formula & symmetry & case & method & result & lab value \\
\hline
dinickel boride & Cmce, no. 64 & (110) surface plane, without spin polarization & r2SCAN & E_vac − E_F 4.7 eV & - \\
Y2WN4 & Pnma, no. 62 & (010) surface plane & r2SCAN & IP 3.4 eV & - \\
FeRhAl2 & I4/mmm, no. 139 & - & r2SCAN & maximum local moment m_max 2.16 μB; saturation magnetization 0.00 T; abs((N_↑ − N_↓)/(N_↑ + N_↓)) at E_F 0.00 % & - \\
MnPd8Cu2 & C2/m, no. 12 & - & r2SCAN & volume per atom 14 Å3/atom & - \\
Na2Ni2Mo3O12 & P2_12_12_1, no. 19 & - & r2SCAN+U & density 4.22 g cm⁻³; formation energy with respect to competing phases -12 meV/atom & - \\
Ru3B2 & P-62m & - & r2SCAN & elastic shear modulus 171 GPa; Young's modulus (Y) 434 GPa & - \\
SiSe2 & Ibam & (110) surface & r2SCAN & IP 6.0 eV & - \\
Li2ZnSe2 & P4_2/nmc, no. 137 & - & the study of doping limits (r2SCAN+rVV10, against HSE06's band edges) & p-type doping limit relative to the valence band maximum 0.85 eV; n-type doping limit below the conduction band minimum 0.91 eV; lower of the n-type and p-type doping limits 0.85 eV & - \\
Ca7CuZn8O16 & Pmn2_1, no. 31 & - & r2SCANh & theoretical direct gap E_g^dir 2.19 eV; density 5.03 g cm⁻³; formation energy with respect to competing phases 70 meV/atom & - \\
double perovskite Sr2TmSbO6 & - & - & r2SCAN & density 6.78 g cm⁻³; formation energy with respect to competing phases -85 meV/atom & Sr2TmSbO6 (tetragonal): density 6.86 g/cm³ \\
MgNi2O3 & Fm-3m, no. 225 & - & HSE06 & ΔH_f -1.9 eV/atom & - \\
RbZr2NiIr3PdAl2As2 & P3m1, no. 156 & - & r2SCAN & volume per atom 19 Å3/atom & - \\
Sr4MnTiO8 & Cmmm, no. 65 & - & r2SCAN+U & formation energy of a surface O vacancy 3.73 eV & - \\
LaAlN2 & I-42d, no. 122 & - & r2SCAN+D4 & theoretical band gap E_g 2.6 eV & - \\
CaY2O4 & Fd-3m & - & HSE06 & theoretical direct gap E_g^dir 5.92 eV & - \\
Ag16PbMg7Ge8Se32 & P-4, no. 81 & - & HSE06 & volume per atom 26 Å3/atom & - \\